Computed values

When the recoil ejection of RuO from the surface of initially bare Ru(0001), then modified (added O: 1.3 per nm²) (kick along the outward normal to the group RuO as a whole with ligands that it shared with its neighbours, which has 9 Ru-Ru and 2 O-Ru bonds to the surface and whose Ru lies 1.09 Å below the highest atom, 0.76 nm² cell at 0 K) is calculated with DFT-r2SCAN, the mean length of its Ru-Ru bonds to the surface (before the kick) is 2.71 Å, the mean length of its O-Ru bonds to the surface (before the kick) is 1.99 Å, the Ru-O bond length within the group (before the kick) is 2.00 Å, the total Bader charge of the group (before the kick) is -0.65 e, the Bader charge of the kicked Ru (before the kick) is 0.21 e and the mean Bader charge of the Ru bonded to it (before the kick) is 0.05 e.